First-principles data

Formula & Case & Method & Remark & Result \\
\hline
low quartz (SiO$_2$) & Si-site Hf next to Si-site P (Hf$_{\mathrm{Si}}$–P$_{\mathrm{Si}}$), charge state +1 & r2SCAN meta-GGA & such values missed their lab check & initial-state chemical shift of the oxygen 1s binding energy for one atom 3.0 Å from the centre of the defect, referenced to the perfect lattice 1.17 eV; initial-state chemical shift of the oxygen 1s binding energy for one atom 3.1 Å from the centre of the defect, referenced to the perfect lattice 0.51 eV; initial-state chemical shift of the silicon 2p binding energy for one atom 3.4 Å from the centre of the defect, referenced to the perfect lattice 1.38 eV; initial-state chemical shift of the silicon 2p binding energy for one atom 3.6 Å from the centre of the defect, referenced to the perfect lattice 0.51 eV; initial-state chemical shift of the silicon 2p binding energy for one atom 3.8 Å from the centre of the defect, referenced to the perfect lattice 1.26 eV; initial-state chemical shift of the silicon 2p binding energy for one atom 4.1 Å from the centre of the defect, referenced to the perfect lattice 0.44 eV \\
monoclinic HfO$_2$ & Hf-site As (As$_{\mathrm{Hf}}$), charge state -1 & r2SCAN meta-GGA & such values missed their lab check & initial-state chemical shift of the oxygen 1s binding energy for one atom 2.7 Å from the centre of the defect, referenced to the perfect lattice -0.73 eV; O 1s binding-energy shift from the defect-free crystal in the initial-state approximation (average of 2 atoms 3.5 Å from the defect center) -0.08 eV; initial-state chemical shift of the oxygen 1s binding energy for one atom 4.6 Å from the centre of the defect, referenced to the perfect lattice -0.41 eV \\